Computed values

formula  space group  case  method  remark  result
ordered Sr0.5Ca0.5P  P-62m  phosphorus-site nitrogen (NP), Wyckoff position 4h (1/3, 2/3, 0.31)  r2SCAN+rVV10 with HSE06 band edges  further charges may be stable  donor level (1+/0) above Ev 0.29 eV; donor level (1+/0) below Ec 0.85 eV
ordered In1.5Al0.5O3  R-3  oxygen-site nitrogen (NO), 18f (0.02, 0.2, 0.4), growth conditions giving the lowest defect formation energy  r2SCAN with HSE06 band edges  further charges may be stable  midgap formation energy 3.04 eV